Q: What does PBEsol give for a Na-for-Mo substitution (Na(Mo)) in beta-ZnMoO₄ (substituted fraction x = 1/4) (remark: doubtful: the cell isn't fully relaxed)?
A: The M_tot per cell is 5 μB and the largest on-site spin moment is 0.850 μB.

Task: estimate the MACE-MPA-0 (machine-learned potential) result for Y2Sc4As3Te3 (space group P-1).
Answer: formation enthalpy -1.38 eV/atom

Task: estimate the HSEsol result for the (100) surface of Pd13Sn2 (space group P-1) (9.0 Å film).
Answer: computed E_g 0.00 eV

Q: What does HSE06 give for a BaPdInSn₂(100) slab (space group I4mm) (7.3 Å thick film) (remark: doubtful: it includes the strain energy of another functional's geometry)?
A: The E_surf is 0.67 J/m^2.

Task: estimate the r²SCAN result for a CoAlGe(100) slab (space group P4/nmm) (7.8 Å thick film).
Answer: mean nearest-neighbor separation 2.362 Å, slab thickness d between the centres of the outermost atoms 6.240 Å and shortest interatomic contact 2.307 Å

Q: What does LDA give for the (010) surface of TiCu2 (space group Cmcm) (6.8 Å film)?
A: The workfunction is 4.63 eV.

Q: What does HSE06 give for Ge6S3SeTe2 (space group Pm)?
A: The computed largest spacing between adjacent energy levels near the Fermi level is 0.802 eV and the computed energy gap between occupied and unoccupied states is 0.802 eV.

Q: What does MS-B86bl give for a Zn-for-Al substitution (Zn(Al)) (next to 6 Al, 3 Hf and 3 Nb) in Hf₃NbAl₂C₂ (space group P3m1) (substituted fraction x = 1/8)?
A: The density of states within about 0.4 eV of the Fermi energy is 0.366 states/eV per atom.

Task: estimate the PBEsol result for a Co-for-Ni substitution (Co(Ni)) (next to 4 Mn, 4 Ni and 4 Pt) in Mn₂FePt₃Ni₆ (space group P4/mmm) (substituted fraction x = 1/24).
Answer: density of states within about 0.4 eV of the Fermi energy 0.962 states/eV per atom, spin polarization near E_F -5.49 %, M_tot per cell 58.81 μB and largest on-site spin moment 3.359 μB

Q: What does PBEsol give for an As-for-N substitution (As(N)) (next to 4 In and 2 Sc) in YSc₃In₂N₆ (space group P2/m) (substituted fraction x = 1/12)?
A: The computed largest spacing between adjacent energy levels near the Fermi level is 0.345 eV and the computed energy gap between occupied and unoccupied states is 0.345 eV.

Q: What does HSE06 give for a neutral C antisite on the Ge site (C(Ge)) (site 2 of 3) in Ge₃Si₆C (space group Imm2) (supercell of 50 atoms) (remark: doubtful: the average over energy may be far from the value at the Fermi level itself, and can even change the other way)?
A: The density of states within about 0.4 eV of the Fermi energy is 0.021 states/eV per atom.

Task: estimate the r²SCAN result for the (110) surface of Ti2InAl (space group P4/mmm) (6.1 Å film).
Answer: mean nearest-neighbor separation 2.831 Å, slab thickness d between the centres of the outermost atoms 4.473 Å and shortest interatomic contact 2.769 Å